Simulation summary

PET-OMat-S (machine-learned potential) gives C2Ge5Si5 [P3m1] a polycrystalline shear modulus in the Voigt-Reuss-Hill approximation of 48.86 GPa, a VRH-averaged elastic modulus E of 121.4 GPa, a second-order elastic constant C11 of 126.4 GPa, a second-order elastic constant C12 of 36.90 GPa, a second-order elastic constant C13 of 48.32 GPa and a second-order elastic constant C33 of 210.9 GPa. PET-OMAD-S (machine-learned potential) predicts that VWN [P4/nmm] (remark: without LO-TO splitting) has a highest phonon wavenumber at q = 0 (without LO–TO splitting) of 575 cm-1.